{"compound": "AlBiO2Te", "space_group": "I4mm", "method": "MACE-MPA-0 (machine-learned potential)", "formation enthalpy [eV atom⁻¹]": -1.42}
{"compound": "hexagonal Ta2Hf3Si", "space_group": "P63/mmc, No. 194", "method": "DFT (PBEsol)", "formation enthalpy [eV atom⁻¹]": 0.05}